At the DFT-PBEsol level, Mg3Zn2Cd3S8 in Pm (remark: doubtful: it includes the strain energy of another functional's geometry) shows a formation energy from the elements of -0.95 eV/atom.
At the DFT-r2SCAN level, Sn5Ge3 in #8 (Cm ordering, 38% unlike pairs) shows a formation energy from the elements of 0.10 eV/atom.
At the DFT-PBEsol level, CaMnSSe in #8 shows a formation energy from the elements of -1.18 eV/atom.
At the DFT-PBEsol level, In5AlN4As2 in Cm shows a formation energy from the elements of -0.05 eV/atom.
At the PET-OMat-S (machine-learned potential) level, Ga4N3As in P3m1 shows a formation energy from the elements of -0.23 eV/atom.
At the SevenNet-l3i5 (machine-learned potential) level, CoCu in #8 shows a formation energy from the elements of 0.08 eV/atom.
According to DFT-PBEsol, CoNi2B3 in #63 has a formation energy from the elements of -0.36 eV/atom.
At the MACE-MPA-0 (machine-learned potential) level, Ba2ScTaO6 in P4/mmm shows a formation energy from the elements of -3.27 eV/atom.
At the DFT-PBE level, La3ScO6 in #8 (remark: doubtful: it includes the strain energy of another functional's geometry) shows a formation energy from the elements of -3.28 eV/atom.
At the MACE-MPA-0 (machine-learned potential) level, HgSiNBi in #156 shows a formation energy from the elements of 0.44 eV/atom.
According to DFT-PBEsol, CdZn5OTe5 in #156 has a formation energy from the elements of -0.38 eV/atom.
At the PBE+U level, EuNd3Co3Ge8 in #25 shows a formation energy from the elements of -0.60 eV/atom.
According to PET-OMat-S (machine-learned potential), Ge2SbInTe5 in #156 (remark: doubtful: it includes the strain energy of another functional's geometry) has a formation energy from the elements of -0.15 eV/atom.
At the DFT-PBEsol level, CdMnS2 in Cm shows a formation energy from the elements of -0.52 eV/atom.
At the DFT-PBE level, Sn3Si2C3 in Amm2 shows a formation energy from the elements of 0.83 eV/atom.
According to DFT-PBE, HfVW in #74 has a formation energy from the elements of -0.11 eV/atom.
According to PET-MAD-S 1.6 (machine-learned potential), Cd2Ga3Al3 in #115 has a formation energy from the elements of 0.14 eV/atom.
According to MACE-MPA-0 (machine-learned potential), PbCaZr2O6 in #123 has a formation energy from the elements of -2.88 eV/atom.
At the DFT-PBE level, Ni9Al3C in #123 shows a formation energy from the elements of -0.35 eV/atom.
At the DFT (LDA) level, LaLuAl2O6 in #121 shows a formation energy from the elements of -3.65 eV/atom.
According to DFT-r2SCAN, SnSiGe2 in P-4m2 has a formation energy from the elements of 0.07 eV/atom.
According to DFT (LDA), Sb6C5Se5 in #8 has a formation energy from the elements of 0.84 eV/atom.
According to DFT-r2SCAN, BaSrHfPbO6 in #25 (remark: doubtful) has a formation energy from the elements of -2.75 eV/atom.
At the PW91 level, MnTaP2 in P-3m1 (remark: doubtful: it includes the strain energy of another functional's geometry) shows a formation energy from the elements of -0.69 eV/atom.